DFT results

rhombohedral As2CdSn2 in R-3m was studied in r2SCAN meta-GGA, where its density of states N(E) averaged over approximately E_F ± 0.4 eV equals 0.273 states/eV per atom.
monoclinic C4Hf2N4TiZr5 in C2/m was studied in GGA-PBEsol, where its density of states N(E) averaged over approximately E_F ± 0.4 eV equals 0.299 states/eV per atom, its G_H equals 182.1 GPa, its Hill-averaged Young's modulus equals 441.3 GPa, its highest zone-center phonon frequency of the computed cell equals 672.0 cm⁻¹, its mixing enthalpy with respect to R-3m HfTi3C2N2 and R-3m HfZr3C2N2 equals 22.59 meV per atom and its ν_VRH equals 0.211.
orthorhombic CoCr7Mo2Sc2 in Cmm2 (close pair) was studied in DFT-LDA, where its density of states N(E) averaged over approximately E_F ± 0.4 eV equals 1.055 states/eV per atom.
Within r2SCAN meta-GGA, a neutral Ge-on-Sc antisite (site 3 of 3) in Sc5GeSe5 in P-1 (33-atom cell) is found to have a density of states N(E) averaged over approximately E_F ± 0.4 eV of 0.203 states/eV per atom.
A phosphorus dopant on a nitrogen site in hexagonal N2SiSnTi4 in P-6m2 (1 in 8) was studied in DFT-LDA, where its density of states N(E) averaged over approximately E_F ± 0.4 eV equals 0.614 states/eV per atom.
Within HSE06 hybrid DFT, monoclinic HfO8Ti2W in C2/m is found to have a density of states N(E) averaged over approximately E_F ± 0.4 eV of 0.111 states/eV per atom, an electron spin polarization in an energy window around E_F of 99.07 % and a max. atomic spin moment m_s of 0.745 μB.
Within GGA-PBEsol, tetragonal DyGa4Ti2 in I4/mmm is found to have a density of states N(E) averaged over approximately E_F ± 0.4 eV of 1.452 states/eV per atom, an electron spin polarization in an energy window around E_F of -43.04 % and a max. atomic spin moment m_s of 4.745 μB.
Within LDA (VWN), tetragonal AgPt6Zr in P4/mmm is found to have a density of states N(E) averaged over approximately E_F ± 0.4 eV of 0.787 states/eV per atom.
A cadmium dopant on a titanium site (site 2 of 2) in D024 Pt3Ti in P63/mmc (1 in 8) was studied in r2SCAN meta-GGA, where its density of states N(E) averaged over approximately E_F ± 0.4 eV equals 0.457 states/eV per atom.
Within PBEsol+D3, MgZnAl in P31m is found to have a density of states N(E) averaged over approximately E_F ± 0.4 eV of 0.335 states/eV per atom.
Within r²SCAN+rVV10, Zn substituting for Pd (next to 2 Pd, 6 Ru and 4 Ta) in Ta2Ru3Pd3 in Pmmm (1 in 12) is found to have a density of states N(E) averaged over approximately E_F ± 0.4 eV of 0.655 states/eV per atom.
hexagonal PdScSn in P-62c was studied in GGA-PBEsol (remark: doubtful), where its density of states N(E) averaged over approximately E_F ± 0.4 eV equals 0.416 states/eV per atom.
A chlorine dopant on a selenium site in rhombohedral CaSe2Y in R-3m (1 in 14) was studied in DFT-LDA, where its density of states N(E) averaged over approximately E_F ± 0.4 eV equals 0.383 states/eV per atom.
Zr substituting for Ru in RuO2 in P42/mnm (1 in 8) was studied in LAK, where its density of states N(E) averaged over approximately E_F ± 0.4 eV equals 0.569 states/eV per atom.
Within r2SCAN meta-GGA, a neutral magnesium vacancy defect (site 1 of 5) in tetragonal BiIn3Mg12 in P4/mmm (32-atom cell) is found to have a density of states N(E) averaged over approximately E_F ± 0.4 eV of 0.385 states/eV per atom.
A lead dopant on a gallium site in cubic Ca3GaO in Pm-3m (1 in 7) was studied in r2SCAN meta-GGA, where its density of states N(E) averaged over approximately E_F ± 0.4 eV equals 0.498 states/eV per atom.